Calculated properties

HLE16 gives carbon disulfide (space group #64) (at 3 GPa) (remark: doubtful) a hole mass (harmonic mean over directions) of 1.195 m_e.
r2SCAN meta-GGA predicts that Cu2ZnTiS2Se2 (space group #42) has a hole mass (harmonic mean over directions) of 0.964 m_e, a shear modulus (Hill average) of 21.55 GPa, a Young's modulus (Hill average) of 59.09 GPa, a Poisson's ratio (Hill average) of 0.371 and a longitudinal speed of sound in a polycrystal of 4.718 km/s.
DFT (PBEsol) predicts that zinc-blende SiGe (space group #216) (+2% uniaxial strain along [001], other dimensions held) has a hole mass (harmonic mean over directions) of 0.140 m_e, an energy relative to the unstrained cell of 3.481 meV/atom and a uniaxial stress, positive in tension of 2.708 GPa.
DFT (PBEsol) gives NaLi2Rh3S6 (space group #148) (-0.8% uniaxial strain along [0001]) a hole mass (harmonic mean over directions) of 1.239 m_e, an energy relative to the unstrained cell of 0.244 meV/atom and a uniaxial stress, positive in tension of -0.593 GPa.